{"compound": "borosilicate glass (4 B : 15 Si) with a single Ag interstitial", "system": "q = 0, mean over supercells", "method": "HSE06 on r2SCAN geometries", "remark": "not checked against measurements; the glass is a bond-switching model", "barrier to diffuse 10 Å from its lowest-energy site [eV]": 0.57}
{"compound": "cubic Y2O3", "space_group": "Ia-3", "system": "N incorporated on the O sublattice neighboring Si incorporated on the Y sublattice, charge +3, C1 symmetry, local vibrational mode: the 3rd highest of 5", "method": "DFT (r2SCAN)", "remark": "its lab check passed, but had no case like this", "harmonic frequency [cm⁻¹]": 863, "harmonic LVM frequency (defect nitrogen as ¹⁵N instead of ¹⁴N) [cm⁻¹]": 862, "harmonic frequency with the defect's ²⁸Si replaced by ³⁰Si [cm⁻¹]": 851, "harmonic vibrational frequency with ¹⁸O substituted for ¹⁶O at an O site 1.66 Å from the defect Si atom [cm⁻¹]": 851}
{"compound": "pristine α-MoO3(010)", "system": "ligand transfer O* + PF5 → O-PF4* + F*, which hands F to a top Mo atom (originally bonded to 6 O), cell area 1.29 nm²", "method": "rev-vdW-DF2//r2SCAN+rVV10", "remark": "not checked against measurements; the slab may be too thin", "E_ads before reaction (negative = bound) [eV]": -0.18}
{"compound": "a-InGaZnO (In:Ga:Zn = 2:1:2)", "system": "O atom (bonded to 3 In and 1 Zn at 2.07 to 2.20 Å), quenched structure 5, no defects", "method": "HSE06 on r2SCAN geometries", "remark": "such values missed their lab check; a learned potential made the glass", "electric quadrupole coupling constant C_Q of the O-17 nucleus [MHz]": -3.13}
{"compound": "amorphous oxide of Ga and Zn in the atomic ratio 1:1", "system": "O atom (bonded to 1 Ga and 2 Zn; 3.56 Å from the defect) at interstitial H (charge -1; as a hydroxyl; nearest metals Ga at 2.5 Å, Ga at 2.6 Å, Zn at 2.6 Å, Zn at 2.9 Å and Zn at 3.4 Å)", "method": "DFT (r2SCAN)", "remark": "such values missed their lab check; a learned potential made the glass; metals trap two of the electrons; includes a lasting rearrangement of the glass", "electric quadrupole coupling constant C_Q of the O-17 nucleus [MHz]": 5.12, "ηQ": 0.36}
{"compound": "hydroxylated hexagonal La2O3(0001), with 10.0 OH per nm²", "system": "C atom (in C7H11HfN; bonded to H, 2 C and Hf; one of 5 alike) of the adsorbed product of the step O-H* + O-Hf(C5H5)(NMe2)2* → (O)2Hf(C5H5)(NMe2)* + HNMe2 (earlier: HfCp(NMe2)3 binds at O-H and loses NMe2 as HNMe2), coverage 0.83 per nm²", "method": "r2SCAN ΔSCF on r2SCAN+rVV10 geometries", "remark": "its lab check passed, but had no case like this; one of several forms of this termination; the surface is metastable, as it has a lower form; the product may have lower forms; a little less sure, as it converged slowly", "BE(C 1s) relative to E_vac of the surface prior to adsorption (single-line experimental calibration) [eV]": 288.78}
{"compound": "α-Al2O3", "space_group": "R-3c", "system": "La incorporated on the Al sublattice neighboring interstitial Cu, charge +3, spin 1, about C1 symmetry, nucleus: La with 9 O at 2.12 to 2.89 Å, part of the defect, 4.09 Å from the atom with the most spin", "method": "hybrid DFT (HSE06)", "net spin within the atom's Voronoi cell [electrons]": 0.003, "p contribution to the site's PAW-sphere spin magnetisation [electrons]": 0.002}
{"compound": "vitreous GeS2", "system": "reaction S-S + H2O → S-OH + H-S of one molecule with one S-S bond, representative 2.06 Å S–S bond, attacked S with 1 S + 1 Ge neighbours, leaving S with 1 S + 1 Ge at 102° to the bond", "method": "PBE0-D3(BJ) on r2SCAN+rVV10 geometries", "remark": "a learned potential made the glass; the highest of 2 saddles", "computed zone-centre energy gap of the cell at the reaction's saddle point [eV]": 2.59}
{"compound": "cyclo[CCCH2CH2CCCHCH]_ad + O_ad → cyclo[CCCH2CHCCCHCH]_ad + OH_ad on the (100) surface of Ir", "method": "harmonic transition-state theory on optB88-vdW//rev-vdW-DF2", "remark": "the same calculation in rev-vdW-DF2 missed its lab check on barriers", "200 °C forward rate constant per site at unit coverages, log10(k/s⁻¹)": 1.8, "300 °C forward rate constant per site at unit coverages, log10(k/s⁻¹)": 3.8, "400 °C forward rate constant per site at unit coverages, log10(k/s⁻¹)": 5.2, "lg(k_rev/s⁻¹) at 300 °C, site-normalised, unit coverages": 3.6}
{"compound": "a-InGaZnO (In:Ga:Zn = 1:2:1)", "system": "Ga atom (with a share of the trapped electrons; neighbours O at 1.92, 1.92 and 1.99 Å; nearest metal Zn at 2.44 Å; 1.73 Å from the defect) at an O vacancy holding one H (charge -1; as H on metal; the missing O was bonded to 2 In and 1 Ga; nearest metals Zn at 1.6 Å, Ga at 1.7 Å, In at 2.3 Å, In at 2.5 Å and In at 3.7 Å)", "method": "LAK on r2SCAN geometries", "remark": "such values missed their lab check; a learned potential made the glass; metals trap two of the electrons, and in HSE06 such forms are almost never as stable as charge +1", "C_Q(⁷¹Ga) [MHz]": -27.9, "ηQ": 0.68}
{"compound": "ordered Mg0.5Zn0.5Se", "space_group": "P-4m2", "system": "Si incorporated on the Se sublattice, chemically ordered alloy", "method": "r2SCAN+rVV10", "remark": "the spin is unsure", "number of unpaired spins in charge state +2": 0.0, "number of unpaired spins in charge state -1": 1}
{"compound": "an extra Nb atom in amorphous InGaZnO4", "system": "charge +5, mean over cells' lowest sites", "method": "DFT (r2SCAN)", "remark": "a learned potential made the glass", "Bader charge on the Nb atom [e]": 2.86, "net spin moment [μ_B]": 0.0}